[GGA-PBEsol] Al2B3N5 (space group C2): lattice constant a = 8.589 Å, lattice parameter b = 3.963 Å, unit-cell edge length c = 6.076 Å
[PET-OMat-S (machine-learned potential)] trigonal Sn3Si8Ge (space group P31m): atomic volume = 24.3 Å^3/atom
[rSCAN] In2GaAsSb2 (space group Pm), neutral In vacancy (site 2 of 4), 24-atom cell, from the pure elements (remark: doubtful: it includes the strain energy of another functional's geometry): ΔEf = 3.13 eV
[GGA-PBEsol] hexagonal ScTlS2 (space group P63/mmc): atomic volume = 22.2 Å^3/atom
[PET-OMat-S (machine-learned potential)] cubic Li2NaHg (space group Fm-3m): atomic volume = 20.6 Å^3/atom
[WC] A15 V3Sn (space group Pm-3n) (remark: doubtful): DOS near EF (about ±0.4 eV) = 1.247 states/eV per atom
[rev-vdW-DF2] monoclinic Hf3S4Se2 (space group C2/m), 2D sheet, 1L nanosheet: electron affinity (EA) = 5.23 eV
[GGA-PBEsol] orthorhombic ordered Sr0.8Ca0.2Cl2 (space group Immm), neutral calcium antisite on the strontium site (CaSr) (site 2 of 2), 30-site supercell, all Δμ = 0 relative to the elemental phases: ΔEf = 0.45 eV
[SevenNet-0 (machine-learned potential)] NaAgPdH4 (space group I-4m2): bulk modulus K = 61 GPa
[PBE+D3(BJ)] rhombohedral CaAsTe3 (space group R-3), 2D sheet, 1L nanosheet: calculated Eg (direct) = 0.808 eV
[optB88-vdW] monoclinic WMoReS6 (space group Cm) (remark: doubtful: it includes the strain energy of another functional's geometry): formation energy = -0.85 eV/atom
[GGA-PBE] B2 ruthenium monosilicide: atomic volume = 12.6 Å^3/atom
[SevenNet-0 (machine-learned potential)] monoclinic ordered Ge0.5Si0.5O2 (space group P21), neutral oxygen-site vacancy (VO) (site 2 of 4), 24-site supercell, all Δμ = 0 relative to the elemental phases: ΔEf = 3.45 eV
[LDA] rhombohedral yttrium orthocobaltite (11-20) surface (space group R-3c), 10.6-Å-thick slab: IP = 5.45 eV
[PET-MAD-S 1.6+D3(BJ) (machine-learned potential)] monoclinic Bi3SbTe6 (space group Cm): atomic volume = 34.5 Å^3/atom
[WC] trigonal LaY2N3 (space group P-3m1), oxygen substitutional on nitrogen (ON) (next to 3 La and 3 Y), 1 in every 12 substituted: calculated occupied-unoccupied gap = 0.000 eV